Simulation summary

## InAlP2 (P-4m2, tetragonal), interstitial phosphorus
hybrid DFT (HSE06) results
(0/1+) thermodynamic transition level above the valence band edge: 1.16 eV
(0/1+) thermodynamic transition level below the conduction band edge: 1.11 eV
(1−/0) thermodynamic transition level above the valence band edge: 1.36 eV
(1−/0) thermodynamic transition level below the conduction band edge: 0.91 eV

## Tb3CuSnS7 (P63), Mg on Tb's site
hybrid DFT (HSE06) results
remark: further charges may be stable; 4f levels left out
(0/1+) thermodynamic transition level above the valence band edge: 0.18 eV
(0/1+) thermodynamic transition level below the conduction band edge: 2.39 eV
(1−/0) thermodynamic transition level above the valence band edge: 0.64 eV
(1−/0) thermodynamic transition level below the conduction band edge: 1.92 eV

## OsGa3 (P42/mnm, tetragonal), osmium-site vacancy
r2SCAN with HSE06 band edges results
(2−/0) thermodynamic transition level above the valence band edge: 0.68 eV
(2−/0) thermodynamic transition level below the conduction band edge: 0.46 eV

## Dy2O3 (dysprosium sesquioxide) (Ia-3, cubic), arsenic substitutional on dysprosium, 8a site at (0, 0, 0)
r2SCAN with HSE06 band edges results
remark: 4f levels left out
(0/2+) thermodynamic transition level above the valence band edge: 2.43 eV
(0/2+) thermodynamic transition level below the conduction band edge: 3.05 eV
(2−/0) thermodynamic transition level above the valence band edge: 4.33 eV
(2−/0) thermodynamic transition level below the conduction band edge: 1.15 eV

## Sr4SbAsO (I4mm, tetragonal), lanthanum substitutional on strontium, on the 4b lattice site at 0, 0.5, 0.16
hybrid DFT (HSE06) results
(0/1+) thermodynamic transition level above the valence band edge: 1.73 eV
(0/1+) thermodynamic transition level below the conduction band edge: 0.01 eV

## Na4MgTeO6 (C2, monoclinic), sodium-site vacancy, 2a site at (0, 0, 0)
r2SCAN with HSE06 band edges results
remark: further charges may be stable
(1−/0) thermodynamic transition level above the valence band edge: 1.69 eV
(1−/0) thermodynamic transition level below the conduction band edge: 2.92 eV

## Ca4GeN4 (P21/c, monoclinic), nitrogen-site vacancy, Wyck. 4e, frac. coords [0.09, 0.75, 0.51]
r2SCAN with HSE06 band edges results
remark: further charges may be stable
(2+/3+) thermodynamic transition level above the valence band edge: 0.47 eV
(2+/3+) thermodynamic transition level below the conduction band edge: 1.99 eV
(1+/2+) thermodynamic transition level above the valence band edge: 0.83 eV
(1+/2+) thermodynamic transition level below the conduction band edge: 1.62 eV
(0/1+) thermodynamic transition level above the valence band edge: 2.43 eV
(0/1+) thermodynamic transition level below the conduction band edge: 0.02 eV

## Au3NbTe4 (P-43m), W on Nb's site
r2SCAN+rVV10 with HSE06 band edges results
(0/1+) thermodynamic transition level above the valence band edge: 0.96 eV
(0/1+) thermodynamic transition level below the conduction band edge: 0.61 eV
(1−/0) thermodynamic transition level above the valence band edge: 1.32 eV
(1−/0) thermodynamic transition level below the conduction band edge: 0.26 eV